At the r2SCAN+rVV10 level, the band of the bend of OH bonded to Si (mixed with the Si-O stretch of OH bonded to Si; motion of the slab's own bonds; 5 modes per cell) at the reacting site after the step Zr-O-H* + HfCl4 → Zr-O-HfCl3* + HCl (earlier: ZrCl4 binds at O-H and loses Cl as HCl, then H2O replaces the grafted group's Cl with OH, releasing HCl (three times)) on hydroxylated α-cristobalite SiO₂(101) (single silanols, 4.9 OH/nm²) (lateral cell size 1.6 nm²) (remark: not checked against measurements; the product may have lower forms) shows an infrared intensity I⊥ (per cell, field perpendicular to the surface plane) of 300 km/mol.